Computed values

formula & symmetry & system & theory & remark & highest optical phonon frequency at Γ [cm-1] \\
\hline
CdZnTe2 & P3m1 & +3% biaxial strain in the (0001) plane, other dimensions held & DFT (LDA) & without LO-TO splitting & 171 \\
KBi$_{4}$O$_{6}$I & P6/mmm & - & DFT (r2SCAN) & without LO-TO splitting & 678 \\
AgP2BiSe6 & - & sheet & revPBE+D3(BJ) & without LO-TO splitting & 444 \\
LiBaF3 & Pm-3m & - & DFT-PBEsol & without LO-TO splitting & 397 \\
BaCaNI & Pmm2 & - & DFT-PBE & without LO-TO splitting & 397 \\
GeS & - & 2D form, +1.2% uniaxial strain in its plane, at right angles to a shortest lattice vector & DFT (LDA) & without LO-TO splitting & 332 \\
Ca$_{2}$PbP$_{2}$ & P-4m2 & - & DFT-PBE & without LO-TO splitting & 227 \\
CuSnO$_{2}$ & - & 2D form, +2.4% biaxial strain in its plane & RPBE & without LO-TO splitting & 437 \\